DFT results

Task: estimate the DFT-LDA result for BAl3Sb4 (P-4m2) (remark: doubtful: the gap is so narrow that the bands may be inverted).
Answer: directional harmonic mean hole mass ⟨1/m$_{h}$*⟩⁻¹ 0.153 m₀